1. SiMe3(OMe) adsorbed on β-Si3N4(0001) with 6.0 F and 6.0 NH per nm², coverage 0.67 × 10¹⁴ cm⁻², molecular state: r2SCAN+rVV10 net Bader charge on the adsorbate 0.04 e, vacuum level shift on adsorption -0.33 eV
2. NO* → N* + O* on Si-terminated tetragonal MoSi2(112): r2SCAN+rVV10//rev-vdW-DF2 (remark: not checked against measurements; the surface itself rearranges) reaction energy (each species adsorbed separately) -2.84 eV
3. V_O near the a-HfO2/a-InGaZn4O7 interface, d = 0.6 Å from interface 1 into a-InGaZn4O7, first shell 1 Ga / 1 Hf / 1 Zn: r2SCAN meta-GGA (remark: one site in one model; shallow levels aren't counted; a nearby site is lower; a lower state of another sort isn't counted; includes a wider rearrangement of the stack; a lower structure may be missing) stable charge across the gap of amorphous InGaZn4O7 2 e
4. solid Er(iPr-guan)3, molecular crystal, SG P-1, 2 f.u./primitive cell: rev-vdW-DF2 density 1.339 g/cm³
5. F-for-O substitution in amorphous Ga-Zn oxide with 1 Ga to every 2 Zn, O site originally coordinated by two Ga at 1.86 and 1.87 Å and one Zn at 2.00 Å: HSE06 hybrid DFT (remark: a learned potential made the glass; not checked against measurements; one site in one model; includes a lasting rearrangement of the glass) transition level below conduction band (+1/-1) -0.37 eV
6. the reaction CH3CHCHC(CH3)O* → CH3CCHC(CH3)O* + H* on Al-terminated θ-CuAl2(001): harmonic transition-state theory on r2SCAN+rVV10//rev-vdW-DF2 (remark: the same calculation in rev-vdW-DF2 missed its lab check on barriers) log10 of the forward rate constant in s⁻¹ (200 °C) 0.1, log10 of the forward rate constant in s⁻¹ (300 °C) 2.3, log10 of the forward rate constant in s⁻¹ (400 °C) 3.9, log10 of the backward rate constant in s⁻¹ (300 °C, per site at unit coverages) 5.0, log10 of the reaction probability per collision from the gas (300 °C) 0.0
7. Σ3 [1-10] (55-7)/(-1-13) asymmetric tilt boundary in fcc rhodium: r2SCAN meta-GGA (remark: this method missed its lab check) grain boundary energy 1.236 J/m², excess volume per area 0.22 Å
8. alpha-quartz SiO2, substitutional beryllium impurity at the silicon site, net magnetization 0 μB (q = 0), 1 μB (q = -1): r2SCAN meta-GGA (remark: the spin is unsure) mass-weighted displacement ΔQ between the charge states (0/-1) 9.02 amu^½ Å, largest displacement of an atom between the charge states (0/-1) 1.01 Å
9. stepped silicon (001)-(2×1) surface, rebonded SB edge structure, all other surface sites capped by H, reaction SiH4(g) → SiH3* + H* (dissociative adsorption) at two neighbouring rebonded atoms at a step's foot (bare Ge and bare Ge), in-plane supercell area 4.73 nm²: r2SCAN+rVV10 (remark: this method missed its lab check on barriers) activation barrier (from the adsorbed state) 0.11 eV, transition-state energy (relative to the separated reactants) -0.16 eV, reverse barrier 1.81 eV
10. bare Cu(111), reaction Hf(NMe2)4 → C8H23HfN4* + H* (by C-H scission; Hf(NMe2)4 = tetrakis(dimethylamido)hafnium) at a full inhibitor layer of acetic acid (bound by AcOH → C2H3O2* + ½ H2; 6.7 per nm²), less one molecule per cell,, 1.48 nm² cell, gas at 10 Pa: transition-state theory on r2SCAN+rVV10 (remark: not checked against measurements; a product has no bond to the surface, and might desorb; with estimated vibrations) log10 of the reverse rate constant in s⁻¹ (250 °C) 11.8
11. Pt adsorbed on free-standing single-layer h-BN: r2SCAN+rVV10 (remark: not checked against measurements) formation energy when neutral (from fcc Pt) 4.40 eV
12. a Si dangling bond (backed by three O) near the interface of SiO2 on the polar faces of 4H-SiC, 4.6 Å into the amorphous SiO2 from interface 1, the Si face, (0001), of 4H-SiC against SiO2, total charge 0, reaction: Si• + NH3 → Si-NH2 + H: r2SCAN meta-GGA (remark: one path at one site in one model; the bonds that change differ from those named; not checked against measurements) energy of the transition state relative to the neutral dangling bond alone and NH3 in the gas 0.30 eV, energy of the final state relative to the neutral dangling bond alone and NH3 in the gas -0.12 eV
13. 4H-SiC [No. 186], substitutional cadmium impurity at the silicon site, Si(h) site, total magnetization 3 μ_B (q = +1) and 2 μ_B (q = 0): DD-r2SCAN mass-weighted displacement ΔQ between the charge states (+1/0) 0.80 amu^½ Å, largest displacement of an atom between the charge states (+1/0) 0.05 Å
14. h-BN-like GaN with 50% Sc substitution on the cation sublattice, layers constrained to be planar, zero pressure, one Ga24Sc24N48 SQS: r2SCAN+rVV10 (remark: not checked against measurements) energy relative to the wurtzite phase 78.7 meV per formula unit
15. the gas-phase ion-pair formation e⁻ + HfMeCl3 → HfCl3⁺ + CH3⁻ + e⁻: PBE0-D3(BJ)//ωB97X-D3(BJ) (remark: not checked against measurements) thermochemical threshold energy at 0 K 11.14 eV
16. tetragonal (P42/nmc) HfO2 doped with 6.25 at.% Ce (cation basis), in-plane cell vectors of the polar phase's (111) plane scaled by 0% biaxial strain, own orientation of lowest energy, one special quasi-random Hf30Ce2O64 cell: r2SCAN+rVV10 effective coordination number of Ce 7.5, mean bond length of Ce 2.290 Å, effective coordination number of Hf 6.6, mean bond length of Hf 2.140 Å, effective coordination number of O 3.3, mean bond length of O 2.149 Å
17. the reactant complex of the gas-phase reaction HfCpCl3 + Si(NH2)(OSiH3)3 → Hf(NH2)Cl3 + Si(OSiH3)3(cyclo[CHCHCHCHCH]), singlet; second reactant: a molecular model of an amino group on oxide; surface modeled: silicon oxynitride: ωB97X-D3(BJ) Si-C distance (bond that the reaction forms) 3.61 Å, Si-C Mayer bond order (bond that the reaction forms) 0.00
18. dissociative attachment (e + OsI → Os + I⁻, gas phase): ωB97M-V//ωB97X-D3(BJ) (remark: not checked against measurements; includes a large, rough spin-orbit shift) thermochemical threshold energy at 0 K -0.60 eV
19. freestanding (100)-oriented rutile TiO2 (P42/mnm) film 6 cation layers thick, (2×2) cell, peroxide-type oxygen coverage of 2 added O per 54 Å² on each side: PBEsol on r2SCAN+rVV10 geometries (remark: not checked against measurements) surface energy (mean of both faces, relative to the crystal and free O2 at 0 K) 0.95 J/m², energy change from the bare film (per O added as a peroxide, taking up O2, negative if favorable) 0.229 eV, magnitude of the difference between its faces' vacuum levels 0.02 eV
20. gaseous 1,1-dimethylhydrazine (Me2NNH2), N atom (bonded to 2 H and N), isolated molecule: r2SCAN on r2SCAN+rVV10 geometries Bader charge of N (ground state) -0.80 e, Bader charge of N (with the core hole, counting its charge) -0.88 e
21. the aqueous cleavage of the Si-F bond of SiH3-F by OH⁻, 3 further explicit waters, etchant at 1 mol/L, associative path: r2SCAN-D4/SMD//B3LYP-D4 (remark: this method missed its lab check) Gibbs energy of the reactant complex relative to the separated reactants (25 °C) 29.4 kJ/mol, Gibbs energy of the intermediate relative to the separated reactants (adduct, 25 °C) -19.1 kJ/mol, Gibbs energy of the second transition state relative to the separated reactants (Si-F breaks, 25 °C) -11.9 kJ/mol, Gibbs energy of the product complex relative to the separated reactants (25 °C) -34.7 kJ/mol
22. bond scission in SiHOCH(CH3)2* giving CH3CH(CH3)O* and SiH* on C49-TiSi2(021) terminated by Si atoms (lattice constants a < c < b): optB88-vdW//rev-vdW-DF2 (remark: the same calculation in rev-vdW-DF2 missed its lab check; the surface itself rearranges) activation barrier from the adsorbed reactant 0.25 eV
23. amorphous ternary oxide containing gallium and zinc in a mole ratio of 1 to 5, O atom (bonded to 2 Ga and 1 Zn; to 2 Ga and 2 Zn without the defect; 2.71 Å from the defect) at an O vacancy holding two H (charge 0; as two H on metals; the missing O was bonded to 2 Ga and 1 Zn; nearest metals Ga at 1.7 Å, Zn at 1.9 Å, Ga at 2.9 Å, Zn at 3.4 Å and Zn at 3.6 Å): r2SCAN meta-GGA (remark: such values missed their lab check; a learned potential made the glass; includes a lasting rearrangement of the glass) quadrupole coupling C_Q of ¹⁷O 5.79 MHz, field-gradient asymmetry η 0.64
24. gas-phase dissociative electron attachment e⁻ + ZrCl4(py) → ZrCl3(py)⁻ (rearranged) + Cl, py: pyridine: r2SCAN-D4//ωB97X-D3(BJ) (remark: not checked against measurements) thermochemical threshold energy at 0 K 2.49 eV
25. amorphous ternary oxide containing indium and zinc in a mole ratio of 1 to 3, O atom (neighbours Zn at 1.95 Å (which has 4 O), Zn at 2.01 Å (4 O), Zn at 2.01 Å (3 O), In at 2.08 Å (5 O); 2.77 Å from the defect) at an O vacancy (charge 0; the missing O was bonded to 1 In and 3 Zn; nearest metals Zn at 1.6 Å, Zn at 1.8 Å, In at 1.9 Å, Zn at 3.1 Å and Zn at 3.2 Å), spectral broadening 1 eV, measured ZnO peak used as the energy calibration standard: r2SCAN with half a core hole (remark: not checked against measurements; a learned potential made the glass; it may ionize in a larger cell) peak cross-section of the O K-edge absorption (1st of 3 peaks) 0.85 Mb, peak cross-section of the O K-edge absorption (2nd of 3 peaks) 1.08 Mb, peak cross-section of the O K-edge absorption (3rd of 3 peaks) 0.58 Mb
26. O-site Cl dopant in amorphous InGaZnO (In/Ga/Zn = 4/1/1), O site with d(O–Zn) = 2.02 Å and d(O–In) = 2.16, 2.16, 2.39 Å in the defect-free cell, ε_F at CBM, μ = ½E(Cl2) and ½E(O2): r2SCAN meta-GGA (remark: a learned potential made the glass; not checked against measurements; one site in one model; in a larger cell the conduction band may take its electrons) formation energy (charge -1) 3.02 eV
27. cubic zinc-blende (F-43m) Al0.75Sc0.25N with 12.5% O on the anion sublattice and compensating cation vacancies on 4.17% of cation sites, zero pressure, one Al34Sc12N42O6 SQS: DFT-LDA (remark: not checked against measurements) energy relative to the wurtzite phase 109.4 meV per formula unit
28. cubic W [No. 229], (112) coherent twin boundary: r2SCAN meta-GGA (remark: not checked against measurements) fault energy 827 mJ/m²
29. the second transition state in the aqueous cleavage of the Si-N bond of Si(NH2)2F-NHSiH3 (a cluster model of silicon nitride) by F⁻ with NH4⁺, 3 further explicit waters, etchant at 1 mol/L, its parts already together, associative path; at this point: H transfer: B3LYP-D4/C-PCM Si-N distance (bond to the leaving group) 1.830 Å, magnitude of the imaginary frequency 1058 cm-1
30. near-interface In_Al in an a-Al2O3/a-InGaZnO4 stack, distance to interface 1 = 0.2 Å, in a-InGaZnO4, O coordination number 5: HSE06 hybrid DFT (remark: one site in one model; this method missed its lab check; includes rebonding) mass-weighted displacement ΔQ between the charge states (+2/0) 11.8 amu^½ Å
31. cubic In2O3, substitutional phosphorus impurity at the oxygen site, charge state +1, off-center P, free-carrier scattering neglected, defect concentration 1×10²⁰ cm⁻³: HSE06 (partly with r2SCAN force constants) + T-matrix and Boltzmann transport (remark: the same calculation in r2SCAN missed its lab check on dopants that give free carriers; the defect's scattering is probably a little low) lattice thermal conductivity at 300 K (free paths limited by boundaries to 20 nm) 3.24 W/(m K), lattice thermal conductivity at 300 K (free paths limited by boundaries to 100 nm) 4.98 W/(m K), lattice thermal conductivity at 300 K (free paths limited by boundaries to 1000 nm) 8.06 W/(m K)
32. an N vacancy near the interface of SiO2 on the polar faces of Al0.25Ga0.75N, 1.3 Å into the Al0.25Ga0.75N from interface 1, the metal face, (0001), of Al0.25Ga0.75N against SiO2, total charge +2, reaction: H in the N vacancy → the vacancy + H on a nearby anion: r2SCAN + harmonic transition-state theory (remark: one path at one site in one model; may include a change elsewhere in the stack; only H's modes are counted; no tunnelling; not checked against measurements) kinetic isotope effect on the forward rate, hydrogen over deuterium (at 125 °C) 1.6, kinetic isotope effect on the forward rate, hydrogen over deuterium (at 400 °C) 1.5, kinetic isotope effect on the reverse rate, hydrogen over deuterium (at 125 °C) 4.2, kinetic isotope effect on the reverse rate, hydrogen over deuterium (at 400 °C) 2.4